DFT results

| Crystal | Space group | System | Functional | Remark | Result |
|---|---|---|---|---|---|
| bare Mo(110) | - | C atom (bonded to 2 H, C and S) of intact adsorbed BuSH, coverage 0.89 per nm² | RPBE ΔSCF on r2SCAN+rVV10 geometries | not checked against measurements; at best metastable, as a reacted form is lower | core-level C 1s binding-energy shift (relative to C bonded to 2 H, C and S in gaseous BuSH, after adding the adsorbate-free surface's work function) -1.69 eV |
| bare RuAl(110) | - | O atom (in C10H9Co2O4; bonded to C, and to Ru of the surface) of reacted dicobalt hexacarbonyl tert-butylacetylene (split into C10H9Co2O4 (on Al and Ru), 2 × CO (on Ru) and H (on Ru)), coverage 1.00 per nm² | RPBE ΔSCF on r2SCAN+rVV10 geometries | its lab check passed, but had no case like this; other products may be lower | EB(O 1s) (EF = 0, calibrated to one experimental line) 530.93 eV |
| neutral Fe atom interacting with a neutral Se atom in vacuum | - | best candidate found for the electronic ground state | scalar-relativistic r2SCAN | - | relative energy E_rel of the second-lowest vs. the lowest electronic configuration found at 0.25 Å 0.29 eV; relative energy E_rel of the second-lowest vs. the lowest electronic configuration found at 0.3 Å 0.03 eV; relative energy E_rel of the second-lowest vs. the lowest electronic configuration found at 0.35 Å 0.09 eV; relative energy E_rel of the second-lowest vs. the lowest electronic configuration found at 0.4 Å 0.15 eV; relative energy E_rel of the second-lowest vs. the lowest electronic configuration found at 0.45 Å 0.37 eV; relative energy E_rel of the second-lowest vs. the lowest electronic configuration found at 0.5 Å 0.08 eV |
| Si (elemental silicon) | Fd3̄m | carbon interstitial at the Lomer edge dislocation, Burgers vector 1/2⟨110⟩, line along ⟨110⟩, glide plane (001), core structure: 5/7 ring, one defect per 15.4 Å of line | r2SCAN meta-GGA | this method missed its lab check; the crystal between the cell's cores is strongly sheared | binding energy to the dislocation (positive = attractive) at a Fermi level 0.21 eV above the VBM 1.81 eV; binding energy to the dislocation (positive = attractive) at a Fermi level 0.54 eV above the VBM 1.81 eV |
| neutral Mg atom interacting with a neutral Nb atom in vacuum | - | lowest-lying state found, rV(r)/(Z_1Z_2) in atomic units | scalar-relativistic r2SCAN | not checked against measurements | screening function at r = 1.1 Å 0.0102; screening function at r = 1.2 Å 0.00753; screening function at r = 1.3 Å 0.00549; screening function at r = 1.4 Å 0.00404; screening function at r = 1.5 Å 0.00300; screening function at r = 1.6 Å 0.00222 |
| polar orthorhombic (Pca21) Hf0.5Zr0.5O2 with Sc on 6.25% of the cation sites and compensating vacancies on 1.56% of the O sites | - | stress-free, one quasi-random Hf15Zr15Sc2O63 cell | HSE06 hybrid DFT | not checked against measurements | ε∞ (mean) 4.50 |
| alpha-gallium(III) nitride | - | silicon at the gallium position paired with a missing gallium atom, charge 0, spin 1, about C1 symmetry, nucleus: Ga with 4 N at 1.92 to 1.95 Å, 1.92 Å from the atom with the most spin | DD-PBE0 on HSE06 geometries | the ground state is unsure | ⁶⁹Ga quadrupole coupling constant 11.4 MHz; Voronoi atomic spin population ρ -0.005 electrons |
| the gas-phase reaction Zr(OMe)3(OiPr) → ZrH(OMe)3 + Me2CO | - | - | PBE0-D3(BJ) | not checked against measurements | reaction enthalpy at 298 K 218.5 kJ/mol; molar reaction entropy Δ_rS_m at 298 K and 1 bar 168 J/(mol K) |
| amorphous HfO₂ with 6.7 OH per 100 Å² of surface | - | reaction MoO2Cl2 → MoO2Cl* + Cl* at a full inhibitor layer of butanethiol (bound by BuSH + OH* → C4H9S* + H2O; 3.3 per nm²), 1.19 nm² surface unit cell, gas-phase pressure of 10 Pa | transition-state theory on rev-vdW-DF2//r2SCAN+rVV10 | not checked against measurements; from a constrained structure, not a true saddle; one patch of a glass that a learned potential made; with estimated vibrations | log10 of the first-order rate constant for reaction of the adsorbed species, in s⁻¹, at 400 °C 8.4 |
| H interstitial in 3:1:2 (In:Ga:Zn) amorphous In-Ga-Zn oxide | - | averaged over samples | DD-PBE0 + transition-state theory with r2SCAN prefactors | a learned potential made the glass; the activation energy is too high, to judge by measurements | log D (base 10, D in cm²/s) at 100 °C with EF pinned at the CBM and trapping in the -1 charge state -18.0; log D (base 10, D in cm²/s) at 200 °C with EF pinned at the CBM and trapping in the -1 charge state -14.5; log D (base 10, D in cm²/s) at 300 °C with EF pinned at the CBM and trapping in the -1 charge state -12.2; log D (base 10, D in cm²/s) at 400 °C with EF pinned at the CBM and trapping in the -1 charge state -10.7 |
| bare CoSi₂(111) slab whose topmost trilayer is Si–Co–Si | - | C atom (in C2H6N; bonded to 3 H and N; one of 2 alike) of reacted Ta(NMe2)5 (split into C8H24N4Ta (on Co and Si) and C2H6N (on Si)), at a coverage of 0.91/nm² | RPBE ΔSCF on r2SCAN+rVV10 geometries | not checked against measurements; other products may be lower | C 1s core-level shift with respect to C bound to 3 H and N in gaseous PDMAT after adding the adsorbate-free surface's work function -0.22 eV |
| amorphous InGaZnO4 (cooled at 270 K/ps) | - | O atom (bonded to 2 In and 2 Zn; 2.57 Å from the defect) at an O vacancy (charge 0; the missing O was bonded to 1 In, 2 Ga and 1 Zn; nearest metals Ga at 1.5 Å, Zn at 1.7 Å, Ga at 2.4 Å, In at 2.5 Å and In at 3.5 Å) | r2SCAN meta-GGA | such values missed their lab check; a learned potential made the glass | ¹⁷O NMR quadrupolar coupling parameter C_Q -1.66 MHz; EFG asymmetry parameter η 0.65 |
| phosphorus atom replacing tellurium in a free-standing 2H-WTe₂ monolayer | - | - | HSE06 hybrid DFT | a lower bound, as the guest's own compounds aren't counted; not checked against measurements | neutral formation energy, W-rich, with P from black P 0.37 eV; neutral formation energy, Te-rich, with P from black P 0.56 eV |
| short-circuited W(110)/Hf₀.₅Zr₀.₅O₂(001)/W(110) capacitor with a polar Pca2_1 film | - | 8 cation planes thick, ordered alloy, bcc W strained to fit the film, abrupt single-domain model, polarization counted from cubic fluorite, with 1/2 H added for each outermost cation at its top interface, polarized away from the top interface, planes counted from the interface that the polarization points away from | r2SCAN+rVV10 | not checked against measurements | out-of-plane polar off-centering of cations relative to anions in cation plane 2 0.28 Å; out-of-plane polar off-centering of cations relative to anions in cation plane 3 0.30 Å; out-of-plane polar off-centering of cations relative to anions in cation plane 4 0.30 Å; out-of-plane polar off-centering of cations relative to anions in cation plane 5 0.30 Å; out-of-plane polar off-centering of cations relative to anions in cation plane 6 0.31 Å; out-of-plane polar off-centering of cations relative to anions in cation plane 7 0.31 Å |
| the gas-phase dissociative ionization e⁻ + GeHF2Cl → GeHFCl + F⁺ + 2 e⁻ | - | - | ωB97M-V//ωB97X-D3(BJ) | not checked against measurements | thermochemical onset at 0 K 22.77 eV |
| V_S near the a-Al₂O₃/1L-MoS₂ interface | - | 1.5 Å into the monolayer MoS2 from interface 1, total charge 0, reaction: the S vacancy + H2 → 2 H on its cations | r2SCAN+rVV10 | one path at one site in one model; a lower spin state wasn't relaxed; only H's modes are counted; not checked against measurements | ZPE correction to the forward barrier (H) 0.014 eV; zero-point vibrational energy (ZPVE) correction to the forward barrier height, deuterium case 0.010 eV; ΔE_ZPE,rev (H) -0.021 eV; ZPE correction to the reverse activation energy (D) -0.015 eV; ZPE correction to ΔE_rxn with ordinary hydrogen (protium) 0.036 eV; difference in zero-point energy between products and reactants, with deuterium 0.025 eV |
| amorphous Al₂O₃ with 7.2 OH per 100 Å² of surface | - | Si2H6 adsorbed, slab cell with a surface area of 1.11 nm² | rev-vdW-DF2//r2SCAN+rVV10 | not checked against measurements; includes a surface proton's move; one patch of a glass that a learned potential made; the slab has a lower form | energy of molecular adsorption, with negative values meaning bound -0.57 eV |
| polar orthorhombic (Pca21) Hf0.5Zr0.5O2 with Lu on 12.5% of the cation sites and Ta on 12.5% of the cation sites | - | stress-free, one quasi-random Hf12Zr12Lu4Ta4O64 cell, single domain, axis 1 the long one and 3 along the polarization as counted from fluorite | r2SCAN+rVV10 | - | clamped-ion contribution to the piezoelectric constant e33 0.64 C m⁻²; internal-strain term of e33 -2.17 C m⁻²; elastic constant C33 without internal-strain relaxation 437 GPa |
| Al₃Ti (titanium trialuminide) | I4/mmm | cobalt at the aluminum position, Al sublattice 4d, Strukturbericht D0_22 | GGA-PBEsol | not checked against measurements; it's magnetic in only some functionals | defect formation energy relative to the lowest-energy Co site at the Al-rich limit where a native defect becomes spontaneous 1.75 eV; defect formation energy relative to the lowest-energy Co site at the Ti-rich limit where a native defect becomes spontaneous 0.00 eV; ΔEf relative to the most stable Co site (midpoint chemical potentials) 0.50 eV |
| gas-phase reaction Rh(acac)(C4H6) → Rh(acac) + butadiene | - | C4H6: butadiene, acac: acetylacetonato | PBE0-D3(BJ) | - | shortest Rh-C distance to the leaving ligand in the reactant 2.066 Å; longest Rh–C distance to the leaving group in the reactant 2.110 Å; total Wiberg-Mayer bond order to the dissociating ligand 2.04; q_Bader(LG), reactant (LG = leaving group) -0.09 e; electronic dissociation energy to unrelaxed fragments 467 kJ/mol |
| gallium-doped wurtzite Al₀.₆₇Sc₀.₃₃N (50% of cation sites) | - | single-domain, fully relaxed Ga₂₄Sc₁₆Al₈N₄₈ supercell, one special quasi-random structure | r2SCAN+rVV10 | not checked against measurements | elastic constant C11 293 GPa; elastic constant C12 145 GPa; elastic constant C13 127 GPa; elastic constant C33 232 GPa; elastic constant C44 83 GPa |
| ferroelectric Pca2_1 Hf₀.₅Zr₀.₅O₂(001) film sandwiched between Ti-terminated TiN(111) electrodes under short-circuit conditions | - | 8 cation planes thick, ordered alloy, rock-salt TiN strained to fit the film, abrupt single-domain model, polarization counted from cubic fluorite, with 1/6 O added for each outermost cation at its top interface, at the top electrode | r2SCAN+rVV10 | this method missed its lab check; sensitive to spin; includes any change in the interface's bonding | change in electron barrier height on polarisation reversal (pointing away from the electrode minus towards it) -0.05 eV; change in electron barrier height on polarisation reversal (away from the electrode minus towards it, rescaled to a thick film) -0.05 eV; effective screening length λ_eff -0.004 Å |
| bare AlN(101̄0) surface | - | surface N atom (bonded to 4 Al; 0.1 Å below the adsorbate-free surface's top heavy atom) beside reacted SF6 (split into F3S (on N) and 3 × F (on Al)), at a coverage of 1.08/nm² | r2SCAN+rVV10 | other products may be lower | N-Al bond length (min) 1.85 Å; longest N–Al bond length 1.92 Å |
| one Ru atom on free-standing pristine monolayer 1T-PtSe2 | - | at the transition state for passing through | r2SCAN+rVV10 | - | distance of the atom from the monolayer mid-plane 2.22 Å; Ru Bader charge 0.39 e; Hirshfeld atomic spin moment, Ru 1.11 μB; total magnetisation 2 μB; closest Ru–Se distance 2.36 Å; closest Ru–Pt distance 2.67 Å |